Simulation summary

HSE06 gives the Y$_{Sb}$ defect in orthorhombic S$_{3}$Sb$_{2}$ (Wyckoff position 4c, coordinated by 5 S at an average distance of 2.70 Å) a distance between Y and its nearest neighbor S in the +2 charge state of 2.69 Å, an off-center displacement of Y (charge state +2) of 0.89 Å, a distance between Y and its nearest neighbor S in the 0 charge state of 2.75 Å, an off-center displacement of Y (charge state 0) of 0.45 Å, a distance between Y and its nearest neighbor S in the -2 charge state of 2.74 Å and an off-center displacement of Y (charge state -2) of 0.44 Å. r²SCAN+rVV10 predicts that the reaction Hf-O + NH3 → Hf-NH2 + H-O of one molecule with one Hf-O bond in glassy Hf$_{2}$Si$_{2}$O$_{5}$N$_{2}$ (one reaction site selected for a low transition state, bond length 2.24 Å, 6 O on the attacked Hf, 1 Si and 2 Hf on the leaving O, angles to that bond at O of 98° and 142°) (remark: this method missed its lab check on reaction energies; a learned potential made the glass; other bonds change too; the search is unsure in glasses with a metal; includes a lasting rearrangement of the glass) has a Gibbs free energy of reaction at 25 °C with each gas at 1 bar of 0.06 eV, a Gibbs free energy of reaction at 400 °C with each gas at 1 bar of 0.72 eV and a Gibbs free energy of reaction at 900 °C with each gas at 1 bar of 1.56 eV. harmonic transition-state theory on r²SCAN+rVV10//rev-vdW-DF2 gives the surface reaction CH$_{3}$CCCHCCHCH_ads → CHCHCCHC_ads + CH$_{3}$C_ads at the Co/Si-terminated (110) surface of CoSi$_{2}$ (remark: the same calculation in rev-vdW-DF2 missed its lab check on barriers) a log10 k$_{f}$(200 °C) in s⁻¹ of 0.3, a log10 k$_{f}$(300 °C) in s⁻¹ of 2.4, a log10 k$_{f}$(400 °C) in s⁻¹ of 3.8 and a log₁₀(k_−1/s⁻¹), reverse step, per site with θ = 1 for each reacting adsorbate, T = 300 °C of 1.2. HSE06 predicts that the H interstitial near the interfaces of a HfO$_{2}$/SiO$_{2}$/Si(001) gate stack (SiO$_{2}$ on the top face of Si(001), in the amorphous SiO$_{2}$ 1.4 Å from interface 1, 2-fold Si-coordinated at charge +1, 1-fold at charge -1) (remark: one site in one model; shallow levels aren't counted; its rebonding leaves an atom further out short of a bond; its depth differs with its charge) has an equilibrium charge state at E$_{F}$ = E$_{VBM}$ of Si of 1 e and a stable charge state at the Si CBM of -1 e. optB88-vdW//rev-vdW-DF2 gives the reaction C2H2* → 2 CH* on Al/Cu-terminated θ-CuAl2(101) (remark: not checked against measurements) a ΔE$_{rxn}$ (species adsorbed separately) of 0.76 eV. r2SCAN predicts that Si on Ga's site at the Ga core of the Lomer edge dislocation in GaAs (space group F-43m) (Burgers vector 1/2⟨110⟩, line along ⟨110⟩, glide plane (001), core structure: 5/7 ring, one defect per 16.0 Å of line) (remark: the crystal between the cell's cores is strongly sheared) has a shortest bond length of Si at the dislocation core in the +1 charge state of 2.31 Å, a q_Löwdin(Si) at the dislocation core, defect charge q = +1 of 0.39 e, a separation between the most favourable binding site and the centre of the dislocation core in charge state +1 of 4.4 Å and an excess Voronoi cell volume in the defect-free core at its preferred segregation site (charge state +1) of -10.6 %. PBEsol gives RuSi (space group Pm-3m) (in uniaxial strain normal to (110), lateral lattice held) (remark: not checked against measurements; in r2SCAN an instability sets in before the peak) a uniaxial-strain ideal strength σ$_{ideal}$ at the first Cauchy stress maximum of 38.4 GPa and a nominal tensile strain at the stress maximum of 24 %. HISS + transition-state theory with r²SCAN prefactors gives interstitial H in amorphous In-Ga-Zn oxide (In:Ga:Zn = 5:1:3) (168-atom sample no. 1) (remark: a learned potential made the glass; the activation energy is too high, to judge by measurements) a defect diffusivity at 100 °C in charge state +1, as log10(D in cm²/s) of -17.5, a defect diffusivity at 200 °C in charge state +1, as log10(D in cm²/s) of -14.1, a defect diffusivity at 300 °C in charge state +1, as log10(D in cm²/s) of -12.0 and a defect diffusivity at 400 °C in charge state +1, as log10(D in cm²/s) of -10.4. LAK on r²SCAN geometries predicts that an In atom (bonded to 5 O and 1 H; to 5 O without the defect; 2.12 Å from the defect) at an O vacancy holding two H (charge 0; as two H on metals; the missing O was bonded to 3 Ga; nearest metals Ga at 1.6 Å, Ga at 2.1 Å, Ga at 2.4 Å, In at 3.3 Å and Ga at 3.4 Å) in amorphous In-Ga mixed oxide with a molar In-to-Ga ratio of 1:1 (remark: such values missed their lab check, which had only other elements; a learned potential made the glass; includes a lasting rearrangement of the glass) has a ¹¹⁵In quadrupole coupling C_Q (eQV_zz/h) of -325 MHz. r2SCAN predicts that wurtzite ZnS with Mg on 41.7% of the cation sites (stress-free, one quasi-random Zn28Mg20S48 cell, single domain) (remark: not checked against measurements) has a piezoelectric tensor element e33 of 0.37 C/m2, a piezoelectric tensor element e31 of -0.20 C/m2, a piezoelectric tensor element e15 of -0.16 C/m2 and an effective piezoelectric stress coefficient e$_{31}$,f of a clamped film of -0.33 C/m2. LAK on r²SCAN geometries predicts that a Ga atom (bonded to 4 O; to 5 O without the defect; 3.99 Å from the defect) at an O vacancy (charge +2; the missing O was bonded to 2 Ga and 1 Zn; nearest metals Ga at 1.6 Å, Ga at 2.4 Å, Zn at 2.8 Å, Ga at 3.4 Å and Ga at 3.6 Å) in amorphous Ga-Zn mixed oxide with a molar Ga-to-Zn ratio of 5:1 (remark: such values missed their lab check; a learned potential made the glass) has a ⁷¹Ga quadrupolar coupling constant C_Q of 32.0 MHz. PBEsol predicts that the band of the C-C stretch of CH bonded to two C and Ru (mixed with the bend of CH bonded to two C and Ru; the highest in wavenumber of 3 such; 2 modes per cell) at the reacting site before the step C5H5* → C5H4* + H* (earlier: Cp is adsorbed alone) on pristine Ru(0001) (computational cell 1.0 nm² in area) has an average bond length for the stretching mode of 1.460 Å. r²SCAN molecular dynamics predicts that a recoiling Al atom in cubic AlSb (space group F$\bar{4}$3m) ([1 1 0.17] knock-on in a 144-atom cell at 0 K, 4-fold coordinated by Sb, launched 28° from the vector to a bonded neighbour, initial line of flight passing 0.5 Å from the Al atom 4.3 Å ahead) (remark: not checked against measurements) has a displacement threshold energy E$_{d}$ for creating a stable defect of any kind of 15.0 eV and a threshold displacement energy for Frenkel pair formation (not necessarily involving the struck atom) of 16.4 eV. r²SCAN + T-matrix and Boltzmann transport gives S on O's site in α-Al2O3 (space group R-3c) (charge +4, S relaxed off the site, like an interstitial beside a vacancy, no free-carrier scattering, 1e20 defects/cm³) (remark: this method missed its lab check on dopants that give free carriers) a mean phonon-defect scattering rate at 2 THz (mass perturbation only) of 0.025 ns⁻¹, a mean phonon-defect scattering rate at 3 THz (mass perturbation only) of 0.14 ns⁻¹, a mean phonon-defect scattering rate at 4 THz (mass perturbation only) of 0.48 ns⁻¹, a mean phonon-defect scattering rate at 6 THz (mass perturbation only) of 3.7 ns⁻¹, a mean phonon-defect scattering rate at 8 THz (mass perturbation only) of 14 ns⁻¹ and a mean phonon-defect scattering rate at 12 THz (mass perturbation only) of 27 ns⁻¹. r²SCAN+rVV10 predicts that the reaction La-O + H2 → La-H + H-O of one molecule with one La-O bond in amorphous La2O3 (at one 2.39 Å bond picked for a low transition state and for a low product, with the attacked La bonded to 6 O, and the leaving O to 3 La at angles of 105° and 106° to the bond) (remark: a learned potential made the glass; other bonds change too; the attacked bond doesn't fully break) has a reaction-energy zero-point correction ΔZPE (free gas and pristine glass as reference) of 0.19 eV. TASK on r²SCAN geometries gives rutile GeO2 (P42/mnm) with W on 2.08% of the Ge sites (7.5×10²⁰ cm⁻³) (periodic array of neutral dopants, at the undoped r2SCAN lattice, site symmetry mmm, no spin-orbit coupling) (remark: not checked against measurements; another form is close in energy, and other methods may prefer it) a total spin moment per impurity of 2 μB, a local magnetic moment of W of 1.65 μB and a spin magnetic moment on the atoms coordinating W of -0.08 μB. r²SCAN+rVV10 gives the reaction ZnEt2 → ZnEt* + Et* (dissociative adsorption) on pristine Pt(111) surface (slab model with a 1.07 nm² lateral cell) (remark: this method missed its lab check on barriers; no saddle was found) an energy barrier measured from the start of the path of 0.00 eV. r2SCAN predicts that the recoil ejection of O from the surface of rearranged form of fluorinated β-Ga2O3(010), with terminal F and bridging F (kick 25° from the outward normal at a random open azimuth to the O atom, which has 3 O-Ga bonds to the surface and lies 1.75 Å below the highest atom, 1.37 nm² cell at 0 K) (remark: not checked against measurements) has a neutral O removal energy at frozen geometry of 7.98 eV. DD-PBE0 on HSE06 geometries gives W on Sn's site in rutile SnO2 (space group P42/mnm) (charge +1, spin 1/2, about D2h symmetry, nucleus: O with 3 Sn at 2.05 to 2.06 Å, 4.98 Å from the atom with the most spin, mean of 4 alike) (remark: sensitive to the k-mesh) a ¹⁷O NQCC of 6.64 MHz and a Voronoi atomic spin population ρ of 0.003 electrons. HSE06 on r²SCAN geometries predicts that a recoiling N atom in cubic BN (space group F$\bar{4}$3m) (56.3 eV PKA bonded to 4 B, 184-atom supercell, 0 K, recoil along [0.32 -0.48 1], 26° from the direction to a bonded neighbor, impact parameter 0.6 Å relative to the N atom 4.4 Å ahead, single trajectory) (remark: not checked against measurements) has a maximum potential energy along the trajectory relative to the perfect crystal of 47.16 eV. binary-encounter-Bethe (BEB) theory on G0W0 levels//ωB97X-D3(BJ) predicts that gaseous ScCl3(OH2) (name: aquatrichloroscandium) (remark: not checked against measurements) has a peak value of the total electron ionisation cross-section Q$_{ion}$ of 16.4 Å² and a peak position of the electron-impact ionization cross section of 70 eV. r²SCAN ΔSCF on HSE06 geometries gives an In atom (bonded to 5 O at 2.07 to 2.25 Å; 3.3 Å from the defect's centre; 0.6 Å into the amorphous InGaZn4O7 from the interface) at an O vacancy (charge 0; 2.0 Å into the amorphous InGaZn4O7 from the interface) in a stack of amorphous HfO$_{2}$ film on amorphous InGaZn$_{4}$O$_{7}$ (remark: atoms' shifts narrowly missed their lab check; one small model of the interface; includes a wider rearrangement of the stack; atoms move off their sites) a ΔE$_{B}$(In 3d) relative to the same atom in the defect-free system of 0.32 eV. r²SCAN molecular dynamics gives one impact of a neutral 25 eV Ne atom on H-passivated 2×1 Si(100) surface with each dimer atom capped by a single H (incident at 0° to the surface normal, trajectory 1.92 Å and 0.14 Å from two Si atoms at depths of 1.2 Å and 2.5 Å below the top respectively, 0 K slab, snapshot at peak projectile force) (remark: the slab is thin for this impact; one trajectory, not a mean) a depth of the projectile relative to the highest host atom (positive below, negative above) of 1.39 Å. ωB97M-V//ωB97X-D3(BJ) gives the reactant adduct in the vapor-phase protolysis step PtF$_{6}$ + HI → PtF$_{5}$I + HF (S = 1) (remark: not checked against measurements; strong spin-orbit coupling is left out) a 298 K enthalpy referenced to the isolated reactants of -137.5 kJ mol⁻¹.